A (101) slab of tetragonal Mn₂RuSn in #119 (terminated by a half layer of Mn, with Mn and Ru beneath and, on the other side, terminated by a half layer of Mn, with Sn beneath) was studied in DFT (r2SCAN), where its mean specific surface energy equals 1.58 J/m^2 and its mean direction-averaged surface stress (tensile positive) equals 1.9 N/m.

A (100) slab of cubic Mg₆SnO₈ in #225 (O-terminated, with Mg₄O₂ beneath, from the bulk band edges) was studied in DFT (r2SCAN), where its EA equals 1.20 eV.

A (111) slab of Cu3Au-type VPt₃ (VPt₃-terminated, with VPt₃ beneath) was studied in DFT (r2SCAN), where its mean of the two principal surface stresses (tension positive) equals 3.8 N/m.

Vac(V)× in C15 TaV₂ in #227 (vanadium-rich environment) was studied in DFT (r2SCAN), where its defect formation energy equals 2.64 eV.

Within DFT (r2SCAN), a (100) slab of monoclinic Ru₂Si in #12 (Ru-terminated, with Si beneath) is found to have a surface energy per unit area of 2.83 J/m^2.

I on P's site in Ca8AsP3I4 in R-3m (in the growth that favours it most) was studied in r2SCAN+rVV10 with HSE06 band edges (remark: further charges may be stable), where its defect formation energy E^f for a mid-gap Fermi level equals -0.58 eV.

Within r2SCAN+rVV10 with HSE06 band edges, P(S) in monoclinic Ba₂TiS₄ in #11 (Wyckoff site 2e at 0.63, 0.25, 0.95, growth conditions giving the lowest defect formation energy) is found to have a defect formation energy E^f for a mid-gap Fermi level of 1.82 eV.

Within DFT (r2SCAN), a (10-11) slab of rhombohedral Ca₄PtO₆ in #167 (Ca-terminated, with O beneath, from the bulk band edges) is found to have an ionization energy of 4.31 eV.

Hᵢ in alpha-magnesium pyrovanadate in #14 (Δμ at the growth limit of lowest defect ΔHf) was studied in r2SCAN with HSE06 band edges, where its ΔEf(q = +1) with the Fermi energy at the VBM equals -2.21 eV, its ΔEf(q = 0) with the Fermi energy at the VBM equals 0.64 eV and its ΔEf(q = -1) with the Fermi energy at the VBM equals 6.11 eV.

Within r2SCAN+rVV10, hole self-trapping in monoclinic Cd₂Sn₂SbP₃ in #5 (remark: no self-trapped carrier was found) is found to have an energy gain of the trapped state over the delocalized state of 0.00 eV.

Cu(Tl) in orthorhombic TlCuThSe₃ in #63 was studied in r2SCAN+rVV10 with HSE06 band edges, where its (0/2-) charge transition level above the VBM equals 2.12 eV and its (0/2-) charge transition level below the CBM equals 0.14 eV.

A (011) slab of orthorhombic Ba₂SrSnO in #74 (Sr-terminated, with O beneath) was studied in r2SCAN+rVV10, where its E_vac − EF equals 2.32 eV.

A (100) slab of orthorhombic ScNbCo₂Bi₂ in #31 (ScNbCo₂Bi₂-terminated, with ScNbCo₂Bi₂ beneath, from the bulk band edges) was studied in DFT (r2SCAN), where its ionization energy equals 4.12 eV.

The (110) surface of ZnPt3O6 in Cmmm (ending in half a plane of ZnPt over 2 O, from the bulk band edges) was studied in DFT (r2SCAN), where its EA equals 4.53 eV.

orthorhombic platinic oxide (PtO₂) in #64 was studied in r2SCAN+rVV10, where its single-layer ionization energy (IE) equals 7.29 eV, its monolayer electron affinity equals 5.16 eV, its layer thickness between outermost atomic planes equals 1.89 Å, its repeat distance per layer in the bulk equals 4.23 Å and its min. interlayer contact length equals 2.83 Å.

Within r2SCAN with HSE06 band edges, rhombohedral CaGe(BO₃)₂ in #148 (remark: only lower bounds) is found to have a p-type doping limit above the VBM of 1.43 eV and an EC − EF at the n-type dopability limit of 1.52 eV.